{"compound": "Se_Si at the a-Ti0.50(Si,Ge)0.50/Si0.5Ge0.5 contact (sample 2, plane 1, site 1, neighbors: 3 Ti, 2 Ge, 1 Si)", "method": "PET-MAD (a learned potential, unrelaxed)", "segregation energy from the bulk [eV]": -1.33}